DFT results

Q: What does MS2 give for Li3Ga2 (R-3m)?
A: The mean density of states in a window of roughly ±0.2 eV centred on EF is 0.181 states/eV per atom.

Q: What does DFT (r2SCAN) give for a neutral Ti-site vacancy (V(Ti)) in ZrTiSi2 (Pmc2_1) (32 atoms per supercell)?
A: The mean density of states in a window of roughly ±0.4 eV centred on EF is 0.416 states/eV per atom.

Q: What does r2SCAN+rVV10 give for a (10-10) slab of MoIr (R-3m) (3.9 Å thick film)?
A: The WF is 4.80 eV.

Q: What does PBE+D3(BJ) give for HfZrS4 (P-1)?
A: The cell volume per atom is 21.7 Å3/atom.

Task: estimate the DFT (PBE) result for a neutral N-site vacancy (V(N)) (site 1 of 6) in Y3ScIn4Al4N12 (P3m1) (24 atoms per supercell) (remark: doubtful).
Answer: net spin magnetization integrated over the cell 0.426 μ_B and maximum atom-resolved spin moment 0.140 μ_B

Q: What does vdW-DF-cx give for Se at a substitutional site (Se(S)) in S (P3_121) (1 out of 27) (remark: doubtful: it includes the strain energy of another functional's geometry)?
A: The substitution energy is 0.22 eV.

Task: estimate the HSE06@PBE result for Se2S (C2).
Answer: computed energy band gap 1.59 eV

Task: estimate the DFT (PBE) result for a (100) slab of TiPtSi2 (Pmn2_1) (5.3 Å thick film) (remark: doubtful: it includes the strain energy of another functional's geometry).
Answer: E_surf 1.79 J/m2